Calculated properties

Compound  Symmetry  System  Functional  Result  experimental value
HfN (hafnium nitride)  #194  NiAs-type before relaxation  PBEsol  density 13.58 g/cm³; mean distance to the nearest neighbour 2.280 Å; lattice constant a 3.114 Å; lattice constant c 5.608 Å; shortest distance from Hf to another atom 2.280 Å  HfN (Fm-3m): density = 14 g/cm³
AuGaTe2 (gold gallium telluride)  #123  ordering with P4/mmm symmetry, 50% of pairs unlike  PBE  density 8.692 g/cm³; mean distance to the nearest neighbour 2.911 Å; lattice constant a 5.844 Å; lattice constant c 11.68 Å  -